tetragonal Pt2MnTa (space group P4/mmm) was studied in DFT-r2SCAN, where its largest single-site spin moment (m_max) equals 3.135 Bohr magnetons.
Within DFT-r2SCAN, Al substituting for Zn (site 1 of 3) in Sr4Zn3Si (space group Pmm2) (1 in 12) is found to have a density of electronic states g(E) within roughly 0.4 eV on either side of the Fermi level of 0.693 states/eV per atom.
Within rVV10, TaTi2SnSe8 (space group P3m1) is found to have a bulk modulus of 38 GPa.
Within DFT-PBEsol, scandium incorporated on the gallium sublattice (site 2 of 2) in beta-Ga2Se3 (1 in 20) is found to have an energy of substitution of -1.70 eV.
An ultrathin sheet of tetragonal CrPO5 (space group P4/n) (1 layer) was studied in rVV10, where its cleaving energy equals 0.42 J/m².
Gold incorporated on the copper sublattice in tetragonal CdCu2GeTe4 (space group I-42m) (10% Au) was studied in DFT-r2SCAN, where its theoretical E_LUMO − E_HOMO equals 0.094 eV.
Within HISS, sulfur incorporated on the oxygen sublattice in tetragonal LuSb2O4Cl (space group P4/mmm) (1 in 16) (remark: doubtful: the cells may differ in a second way, such as a distortion that only some of them made, so their differences needn't come from the stated change) is found to have a theoretical widest gap in the density of states around EF of 3.722 eV and a theoretical E_LUMO − E_HOMO of 3.722 eV.
The (100) surface of InAl2As3 (space group Pmn21) (8.2 Å film) was studied in r2SCAN+D3(BJ)-ATM, where its electron affinity equals 3.95 eV.
A neutral magnesium antisite on the strontium site (next to 7 Zn) in orthorhombic Zn3MgSr4 (space group Pmm2) (32-atom cell) was studied in vdW-DF2, where its density of electronic states g(E) within roughly 0.4 eV on either side of the Fermi level equals 0.848 states/eV per atom.
A sheet of Bi2Sb2Ga2Te9 was studied in DFT-r2SCAN, where its theoretical widest gap in the density of states around EF equals 0.990 eV and its theoretical E_LUMO − E_HOMO equals 0.990 eV.
Within DFT-r2SCAN, vanadium incorporated on the titanium sublattice in tetragonal InTiSc2O (space group P4/mmm) (1 in 6) is found to have a density of electronic states g(E) within roughly 0.4 eV on either side of the Fermi level of 0.666 states/eV per atom, a spin polarization near the Fermi level of 16.82 %, a M_tot per cell of 11.32 Bohr magnetons and a largest single-site spin moment (m_max) of 2.139 Bohr magnetons.
Within DFT-PBEsol, the neutral carbon interstitial in cubic Bi3Mg4 (space group I-43d) (28-atom cell, Bi-rich) is found to have a defect formation energy of 2.53 eV.
hexagonal ZnPdY (space group P-62m) was studied in WC, where its density of electronic states g(E) within roughly 0.2 eV on either side of the Fermi level equals 0.717 states/eV per atom.
orthorhombic MgCs2Br3Cl (space group Immm) was studied in MACE-MPA-0+D3(BJ) (machine-learned potential), where its VRH shear modulus G equals 8.47 GPa, its Young's modulus (Voigt–Reuss–Hill average) equals 22.16 GPa, its Γ-point frequency of the computational cell's topmost phonon branch equals 208.7 cm⁻¹, its mixing enthalpy with respect to I4/mmm Cs2MgCl4 and I4/mmm Cs2MgBr4 equals -4.184 meV atom⁻¹, its Poisson's ratio from the Hill-averaged bulk and shear moduli equals 0.308 and its aggregate compressional wave velocity VP equals 2.819 km s⁻¹.
Within DFT-r2SCAN, a (100)-oriented surface of tetragonal Ga5Mn2 (space group P4/mbm) (8.7 Å film) is found to have a density of electronic states g(E) within roughly 0.2 eV on either side of the Fermi level of 0.426 states/eV per atom, a spin polarization near the Fermi level of -16.37 % and a largest single-site spin moment (m_max) of 3.780 Bohr magnetons.
A (010)-oriented surface of orthorhombic Ni4PtCo2 (space group Imm2) (7.0 Å film) was studied in DFT-PBEsol, where its γ_surf equals 2.64 J/m².
A neutral cobalt antisite on the nickel site in orthorhombic Ni2CoRb2S4 (space group Fmmm) (36-atom cell) was studied in HISS, where its theoretical widest gap in the density of states around EF equals 2.855 eV, its theoretical E_LUMO − E_HOMO equals 2.855 eV, its M_tot per cell equals 5 Bohr magnetons and its largest single-site spin moment (m_max) equals 1.061 Bohr magnetons.
Within DFT-HSE06, hexagonal Al3AgTa2 (space group P6_3/mmc) is found to have a theoretical VBM–CBM gap of 0.00 eV.
Within DFT-r2SCAN, arsenic incorporated on the phosphorus sublattice in tetragonal TiLaPO (space group P4/nmm) (1 in 8) is found to have a lattice parameter a of 4.106 Å, a lattice parameter c of 9.008 Å, a doped-site bond distance d_avg, averaged over the 4 nearest neighbours of 2.576 Å and a change in average atomic volume of 0.546 %.
FePd8Ni2 (space group C2/m) was studied in DFT-HSE06, where its net magnetization equals 0.76 μB per atom.
Within DFT-HSE06, a (001)-oriented surface of orthorhombic CuNi2Ti (space group Pmmn) (4.4 Å film) is found to have a density of electronic states g(E) within roughly 0.2 eV on either side of the Fermi level of 0.609 states/eV per atom.
Within DFT (LDA), a neutral antimony antisite on the tellurium site (3-fold site) in a sheet of Bi2Sb2Se3Te3 (20-atom cell) (remark: doubtful: the moment doesn't fit the electron count, so bands are partly filled on this k-mesh) is found to have a M_tot per cell of 0.809 Bohr magnetons and a largest single-site spin moment (m_max) of 0.222 Bohr magnetons.
An ultrathin sheet of rhombohedral InSb2Se (space group R3m) (1 layer) was studied in DFT (LDA), where its theoretical VBM–CBM gap equals 0.00 eV.
Within DFT-r2SCAN, a slab model of the (110) surface of Zn5Cu4Pd (about 8 Å thick, with Mg for the outermost Zn) is found to have a WF of 3.99 eV.